Computed values

[PBE+D3(BJ)] Pt5S5Se3Te2 [Cm, #8], Bi dopant on a Pt site (next to 1 S, 3 Se and 2 Te), 10% Bi substitution: density of states within about 0.4 eV of the Fermi energy = 0.266 states/eV per atom
[MEAM (force field)] Al3Co [Pm-3m]: B_0 = 117 GPa
[r²SCAN+rVV10] Al2CoNiRh2Ti2 [Cmmm, #65] (remark: doubtful): net magnetic moment μ = 0.19 Bohr magnetons per atom
[SevenNet-0 (machine-learned potential)] Mg5S6Zn [Cmmm, #65], neutral missing Mg atom (site 2 of 3), 24-atom supercell, elemental reference states: ΔE_f = 4.64 eV
[r2SCAN] Nb2SSe3 [P-6m2, #187], neutral S antisite on the Se site (site 1 of 3), supercell size: 36 atoms (remark: doubtful): density of states within about 0.4 eV of the Fermi energy = 0.692 states/eV per atom
[BLYP] (001)-oriented KNaTe surface [Pnma, #62], thickness t = 18.8 Å: surface energy = 0.25 J m⁻²
[PBEsol] (11-20)-oriented AgS2Sc surface [R3m, #160], thickness t = 3.7 Å: surface energy = 0.46 J m⁻²
[r2SCAN] AlAsGaN [R3m, #160], In dopant on an Al site, 1 of 7 replaced (remark: doubtful: it includes the strain energy of another functional's geometry): ΔE_sub = 0.55 eV